Simulation summary

According to ωB97M-V//PBE0-D3(BJ), the gas-phase reaction Fe(thd)2 → Fe(thd) + thd (thd: 2,2,6,6-tetramethyl-3,5-heptanedionato) (remark: not checked against measurements; a ground state's spin is unsure) has a bond dissociation enthalpy at 298 K of 485.9 kJ mol⁻¹, a free energy change ΔG for the reaction at 298 K, 1 bar of 417 kJ mol⁻¹, a free energy change ΔG for the reaction at 500 K, 1 bar of 367 kJ mol⁻¹ and a free energy change ΔG for the reaction at 700 K, 1 bar of 318 kJ mol⁻¹.
According to PBE0-D3(BJ), the gas-phase reaction TaF4(SMe) → TaF4 + SMe (remark: not checked against measurements) has a bond dissociation enthalpy at 298 K of 308.4 kJ mol⁻¹ and a reaction entropy at 298 K and 1 bar of 165 J/(mol K).
At the CCSD(T)//PBE0-D3(BJ) level, the gas-phase reaction WCl(NH2)5 → WCl(NH2)4 + NH2 (remark: not checked against measurements) shows a bond dissociation enthalpy at 298 K of 202.3 kJ mol⁻¹.
According to r²SCAN-D4//PBE0-D3(BJ), the gas-phase reaction SbMe2(hmds) → SbMe2 + hmds (hmds: bis(trimethylsilyl)amido) (remark: not checked against measurements) has a bond dissociation enthalpy at 298 K of 258.9 kJ mol⁻¹.
According to ωB97M(2)//PBE0-D3(BJ), the gas-phase reaction IrF → Ir + F (remark: not checked against measurements; spin-orbit coupling is treated only roughly) has a bond dissociation enthalpy at 298 K of 375.5 kJ mol⁻¹.
At the ωB97M-V//PBE0-D3(BJ) level, the gas-phase reaction BCl2(OSiH3) → BCl(OSiH3) + Cl (remark: not checked against measurements) shows a bond dissociation enthalpy at 298 K of 509.2 kJ mol⁻¹, a free energy change ΔG for the reaction at 298 K, 1 bar of 466 kJ mol⁻¹, a free energy change ΔG for the reaction at 500 K, 1 bar of 437 kJ mol⁻¹ and a free energy change ΔG for the reaction at 700 K, 1 bar of 408 kJ mol⁻¹.
At the PBE0-D3(BJ) level, the gas-phase reaction Cd(OiPr)2 → Cd(OiPr) + OiPr (remark: not checked against measurements) shows a bond dissociation enthalpy at 298 K of 271.9 kJ mol⁻¹ and a reaction entropy at 298 K and 1 bar of 185 J/(mol K).
At the r²SCAN-D4//PBE0-D3(BJ) level, the gas-phase reaction Nb(NtBu)Et3 → Nb(NtBu)Et2 + Et (remark: not checked against measurements) shows a bond dissociation enthalpy at 298 K of 251.0 kJ mol⁻¹.
According to PBE0-D3(BJ), the gas-phase reaction Zr(allyl)(NMe2)3 → Zr(NMe2)3 + allyl (remark: not checked against measurements) has a bond dissociation enthalpy at 298 K of 257.7 kJ mol⁻¹ and a reaction entropy at 298 K and 1 bar of 175 J/(mol K).
According to ωB97M(2)//PBE0-D3(BJ), the gas-phase reaction Cr(CO)5(thf) → Cr(CO)5 + THF (thf: tetrahydrofuran) (remark: this method missed its lab check) has a bond dissociation enthalpy at 298 K of 115.6 kJ mol⁻¹.
According to PBE0-D3(BJ), the gas-phase reaction Li(allyl) → Li + allyl (remark: not checked against measurements) has a bond dissociation enthalpy at 298 K of 199.9 kJ mol⁻¹ and a reaction entropy at 298 K and 1 bar of 120 J/(mol K).
According to ωB97M(2)//PBE0-D3(BJ), the gas-phase reaction AlMe3(SMe2) → AlMe3 + Me2S (remark: this method missed its lab check) has a bond dissociation enthalpy at 298 K of 70.0 kJ mol⁻¹.
At the r²SCAN-D4//PBE0-D3(BJ) level, the gas-phase reaction GaH2Cl → GaH2 + Cl (remark: not checked against measurements) shows a bond dissociation enthalpy at 298 K of 443.1 kJ mol⁻¹.
According to ωB97M(2)//PBE0-D3(BJ), the gas-phase reaction HfFCl3 → HfFCl2 + Cl (remark: not checked against measurements) has a bond dissociation enthalpy at 298 K of 503.9 kJ mol⁻¹.
At the ωB97M(2)//PBE0-D3(BJ) level, the gas-phase reaction AlF3(thf) → AlF3 + THF (thf: tetrahydrofuran) (remark: this method missed its lab check) shows a bond dissociation enthalpy at 298 K of 159.5 kJ mol⁻¹.
At the ωB97M-V//PBE0-D3(BJ) level, the gas-phase reaction SbH2(SMe) → SbH2 + SMe (remark: not checked against measurements) shows a bond dissociation enthalpy at 298 K of 229.5 kJ mol⁻¹, a free energy change ΔG for the reaction at 298 K, 1 bar of 183 kJ mol⁻¹, a free energy change ΔG for the reaction at 500 K, 1 bar of 152 kJ mol⁻¹ and a free energy change ΔG for the reaction at 700 K, 1 bar of 121 kJ mol⁻¹.
At the ωB97M-V//PBE0-D3(BJ) level, the gas-phase reaction WO2(NEtMe)2 → WO2(NEtMe) + NEtMe (remark: not checked against measurements) shows a bond dissociation enthalpy at 298 K of 358.0 kJ mol⁻¹, a free energy change ΔG for the reaction at 298 K, 1 bar of 298 kJ mol⁻¹, a free energy change ΔG for the reaction at 500 K, 1 bar of 256 kJ mol⁻¹ and a free energy change ΔG for the reaction at 700 K, 1 bar of 214 kJ mol⁻¹.
At the PBE0-D3(BJ) level, the gas-phase reaction La(hmds)3 → La(hmds)2 + hmds (hmds: bis(trimethylsilyl)amido) (remark: not checked against measurements) shows a bond dissociation enthalpy at 298 K of 482.6 kJ mol⁻¹ and a reaction entropy at 298 K and 1 bar of 245 J/(mol K).
According to ωB97M(2)//PBE0-D3(BJ), the gas-phase reaction Zr(iPr)(OMe)3 → Zr(OMe)3 + iPr (remark: not checked against measurements) has a bond dissociation enthalpy at 298 K of 259.2 kJ mol⁻¹.
According to CCSD(T)//PBE0-D3(BJ), the gas-phase reaction Si3H8 → SiH2(SiH3) + SiH3 has a bond dissociation enthalpy at 298 K of 311.1 kJ mol⁻¹.
According to ωB97M(2)//PBE0-D3(BJ), the gas-phase reaction HfCl(OiPr)3 → HfCl(OiPr)2 + OiPr (remark: not checked against measurements) has a bond dissociation enthalpy at 298 K of 508.9 kJ mol⁻¹.
According to PBE0-D3(BJ), the gas-phase reaction TaMe3 → TaMe2 + Me (remark: a ground state's spin is unsure) has a bond dissociation enthalpy at 298 K of 309.3 kJ mol⁻¹ and a reaction entropy at 298 K and 1 bar of 136 J/(mol K).
At the CCSD(T)//PBE0-D3(BJ) level, the gas-phase reaction WF6(PMe3) → WF6 + PMe3 shows a bond dissociation enthalpy at 298 K of 51.1 kJ mol⁻¹.
According to ωB97M(2)//PBE0-D3(BJ), the gas-phase reaction ReCp(CO)2(SMe2) → ReCp(CO)2 + Me2S (remark: not checked against measurements) has a bond dissociation enthalpy at 298 K of 217.7 kJ mol⁻¹.
At the PBE0-D3(BJ) level, the gas-phase reaction AlH2(NHtBu) → AlH2 + NHtBu (remark: not checked against measurements) shows a bond dissociation enthalpy at 298 K of 407.6 kJ mol⁻¹ and a reaction entropy at 298 K and 1 bar of 176 J/(mol K).
At the PBE0-D3(BJ) level, the gas-phase reaction GaCl2(acac) → GaCl(acac) + Cl (acac: acetylacetonato) (remark: not checked against measurements) shows a bond dissociation enthalpy at 298 K of 432.9 kJ mol⁻¹ and a reaction entropy at 298 K and 1 bar of 146 J/(mol K).
According to CCSD(T)//PBE0-D3(BJ), the gas-phase reaction In(OH)2 → In(OH) + OH (remark: not checked against measurements) has a bond dissociation enthalpy at 298 K of 162.0 kJ mol⁻¹.
At the ωB97M-V//PBE0-D3(BJ) level, the gas-phase reaction CrO2(NEt2)2 → CrO2(NEt2) + NEt2 (remark: not checked against measurements; unsure, as CCSD(T) disagrees) shows a bond dissociation enthalpy at 298 K of 208.0 kJ mol⁻¹, a free energy change ΔG for the reaction at 298 K, 1 bar of 144 kJ mol⁻¹, a free energy change ΔG for the reaction at 500 K, 1 bar of 100 kJ mol⁻¹ and a free energy change ΔG for the reaction at 700 K, 1 bar of 56 kJ mol⁻¹.
At the ωB97M-V//PBE0-D3(BJ) level, the gas-phase reaction NiCl2(tmeda) → NiCl(tmeda) + Cl (tmeda: tetramethylethylenediamine) shows a bond dissociation enthalpy at 298 K of 360.5 kJ mol⁻¹, a free energy change ΔG for the reaction at 298 K, 1 bar of 318 kJ mol⁻¹, a free energy change ΔG for the reaction at 500 K, 1 bar of 289 kJ mol⁻¹ and a free energy change ΔG for the reaction at 700 K, 1 bar of 260 kJ mol⁻¹.
According to r²SCAN-D4//PBE0-D3(BJ), the gas-phase reaction Zr(NMe2)3(O2CH) → Zr(NMe2)3 + O2CH (remark: not checked against measurements; the functionals disagree widely) has a bond dissociation enthalpy at 298 K of 504.5 kJ mol⁻¹.
According to PBE0-D3(BJ), the gas-phase reaction Ru(allyl)2(CO)2 → Ru(allyl)2(CO) + CO (remark: this method missed its lab check) has a bond dissociation enthalpy at 298 K of 166.3 kJ mol⁻¹ and a reaction entropy at 298 K and 1 bar of 157 J/(mol K).
At the PBE0-D3(BJ) level, the gas-phase reaction HfCl3(OH) → HfCl3 + OH (remark: not checked against measurements) shows a bond dissociation enthalpy at 298 K of 539.9 kJ mol⁻¹ and a reaction entropy at 298 K and 1 bar of 143 J/(mol K).